First-principles data

Calculations on CdGeMn2 [#107] with PET-OMat-S (machine-learned potential) yield a volume of 15.9 Å³/atom.

Calculations on In6PSbTe4 [#12] with HSEsol yield a volume of 26.8 Å³/atom.